First-principles data

| Formula | System | Functional | Remark | C-13 Fermi contact hyperfine constant A_iso of the most spin-polarized atom, charge state 0 [MHz] |
|---|---|---|---|---|
| C dangling bond (backed by three Si, a C adatom over a second-layer C) near the interface of SiO2 on the polar faces of 4H-SiC | depth 0.4 Å in a-SiO2 from interface 1, on Si-face 4H-SiC (0001) | HSE06 | one site in one model; this method missed its lab check | 221.0 |